Si DB with Si_2O backbonding near the interface of HfO₂/SiO₂/Si(001), 0.5 Å into the Si from interface 4, the lower (001) face of Si against SiO2, total charge 0, reaction: Si• + H2O → Si-OH + H by r²SCAN (remark: one path at one site in one model; the released atom ends up bonded, not free; not checked against measurements) -> energy change from the isolated neutral dangling bond and gaseous H₂O to the initial state -1.35 eV, saddle-point energy relative to the neutral dangling bond and H₂O at infinite separation 0.06 eV, energy of the final state with respect to the neutral dangling bond plus free H₂O -1.53 eV